DFT results

Ga2Al5P4Bi3 in #160; GGA-PBEsol (remark: without LO-TO splitting); maximum zone-center phonon frequency (no LO-TO splitting) 419 cm^-1